{"compound": "4H-SiC", "space_group": "P6_3mc", "system": "Ti at the Si position neighboring P at the Si position, 4H polytype, charge +1, on the Si site with 4 C at 1.88 to 1.89 Å, atom: P with 4 C at 1.78 to 1.83 Å, part of the defect", "method": "r2SCAN ΔSCF", "remark": "such values missed their lab check, which had only other elements", "ΔEB(P 2p) relative to P_Si (q = +1) [eV]": -0.07, "initial-state term of ΔEB(P 2p) (reference: P on the Si site, defect charge +1) [eV]": -0.07, "final-state component of the P 2p CLS (vs. P_Si with q = +1) [eV]": 0.00}
{"compound": "α-cristobalite SiO2(101) with 4.9 single silanols per nm²", "system": "band of the Si-O stretch of O bonded to Mo and Si (mixed with the symmetric Mo-O stretch of O bonded to Mo; Mo-O stretch of O bonded to Mo and Si; one mode per cell) at the reacting site after the step O-SiMe3* + MoO2Cl2 → O-MoO2Cl* + SiMe3Cl (earlier: SiMe3(NMe2) binds at O-H and loses NMe2 as HNMe2), 1.6 nm² cell", "method": "rev-vdW-DF2", "remark": "not checked against measurements; the product may have lower forms", "infrared band strength per cell for out-of-plane polarisation [km/mol]": 300}
{"compound": "HfO2 with the monoclinic P21/c structure and dual cation substitution by Mg (3.12%) and Mo (3.12%)", "system": "zero pressure, one Hf30MgMoO64 SQS", "method": "r2SCAN+rVV10", "mass density [g/cm3]": 9.898, "effective phonon frequency of the polar modes [cm⁻¹]": 341}
{"compound": "substitutional platinum on an zirconium site in a-Zr41Si11N48", "system": "mean value over the sites sampled", "method": "RPBE on r2SCAN geometries", "remark": "not checked against measurements; a learned potential made the glass", "ΔE_sub, reference: bulk Pt, bulk Zr [eV]": 2.65}
{"compound": "4H-SiC (P63mc) with O on 2.78% of the Si sites (1.3×10²¹ cm⁻³)", "system": "periodic array of neutral dopants, site beside 4 C (hexagonal), at the undoped r2SCAN lattice, site symmetry m, no spin-orbit coupling", "method": "r2SCAN", "remark": "not checked against measurements; another form is close in energy, and other methods may prefer it", "calculated mean energy of the second-lowest minority-spin impurity band in the gap above the valence band edge [eV]": 2.44, "calculated bottom of the second-lowest minority-spin impurity band in the gap above the valence band edge [eV]": 2.16, "calculated upper edge of the second-lowest minority-channel impurity band within the gap, above the valence-band edge [eV]": 2.78, "filling fraction of the second-lowest in-gap impurity band in the minority-spin channel [%]": 0.0, "O site projection of the second-lowest impurity band in the minority-spin gap [%]": 10, "projection of the second-lowest minority-spin in-gap impurity band onto the atoms adjacent to O [%]": 47}
{"compound": "hydroxylated monoclinic HfO2(-111), with 2.3 terminal OH and 2.3 bridging OH per nm²", "system": "band of the antisymmetric deformation of CH3 bonded to In (4 modes per cell) at the reacting site after the step O-H* + InMe3 → O-InMe2* + CH4, 1.3 nm² cell", "method": "rev-vdW-DF2", "remark": "such values missed their lab check in r2SCAN+rVV10; the product may have lower forms", "ω_harm (intensity-weighted mean) [cm⁻¹]": 1398}
{"compound": "Si–O bond cleavage at Si(OH)2-O in the Si(OH)2O(SiH2O) ring (a cluster model of strained SiO2) by H3PO4 in aqueous solution", "system": "explicit solvation by 3 further H2O, 1 mol dm⁻³ etchant, by an associative mechanism", "method": "ωB97M-V/SMD//B3LYP-D4", "remark": "this method missed its lab check; no saddle was found, so a constrained structure stands in for it", "ΔG‡ of TS2 (Si–O scission with 3 H transfers, 25 °C) measured from the separated reactants [kJ mol⁻¹]": 15.1}
{"compound": "Sn_6 cluster on the bare TiSi2(001) surface of the C54 phase", "system": "lowest total energy among the structures sampled, no cluster-surface reaction", "method": "RPBE", "remark": "the same calculation in r2SCAN+rVV10 missed its lab check; rests on an intact structure that is metastable against reacting with the surface; the thin slab distorts; the surface is metastable, as it has a lower form", "dissociation energy for loss of one atom as an isolated adatom [eV]": -0.05, "ΔE of fission into supported clusters of size 3 and 3 [eV]": 0.22}
{"compound": "zinc-blende ZnS", "space_group": "F-43m", "system": "N at the S position, total magnetization (μB): 0 for q = +1, 1 for q = 0", "method": "DD-r2SCAN", "remark": "it has rearranged away from the named sites", "generalised configuration coordinate offset ΔQ between the +1 and 0 charge states [amu^½ Å]": 10.37, "largest atomic displacement between the +1 and 0 charge states [Å]": 1.00}
{"compound": "reaction of adsorbed NH3 with adsorbed F to form adsorbed NH2 and HF on the Si-terminated (210) surface of HfSi (lattice constants b < c < a)", "method": "harmonic transition-state theory on RPBE//rev-vdW-DF2", "log10 of the forward rate constant in site⁻¹ s⁻¹ at 200 °C and unit coverages": -9.8, "log10 of the forward rate constant in site⁻¹ s⁻¹ at 300 °C and unit coverages": -6.0, "log10 of the forward rate constant in site⁻¹ s⁻¹ at 400 °C and unit coverages": -3.4, "log10 of the reverse reaction rate per site in s⁻¹ at unit coverages and 300 °C": 10.0}
{"compound": "a free-standing (001) film of 6 cation layers cut from polar orthorhombic (Pca21) ZrO2", "system": "polar axis c, 1×2 cell, with 2 × (OH⁻ added on the positive face and H⁺ added on the negative face), doped with 2 In for Zr and 1 O vacancy per 53 Å² cell, dopants in the middle layers", "method": "one-shot HSE06 on r2SCAN+rVV10 orbitals and geometries", "remark": "not checked against measurements; sensitive to the arrangement of H; the k-mesh can miss a band edge", "ionisation energy of the positively polarised face [eV]": 7.35, "ionization potential of the negatively polarized surface [eV]": 7.79, "electron affinity χ of the positively poled surface [eV]": 2.14, "electron affinity of the negative polar surface [eV]": 2.58, "calculated band gap Eg (counting any surface states) [eV]": 5.21}
{"compound": "[Zr(C4H2O4)(OH)2(H2O)2] dissolved in water", "system": "distorted octahedral, singlet, ligand bound by 2 carboxyl O; ligand, in any protonation state: maleate", "method": "B3LYP-D4/C-PCM with no outer waters", "length of the shortest bond between Zr and a carboxyl O of the ligand [Å]": 2.070, "longest Zr–O coordination bond length to a carboxyl donor atom [Å]": 2.144, "shortest zirconium–hydroxide bond length [Å]": 1.970, "maximum Zr–OH bond distance [Å]": 1.976, "distance from Zr to the nearest coordinated water oxygen [Å]": 2.277, "longest Zr–OH2 bond length [Å]": 2.349}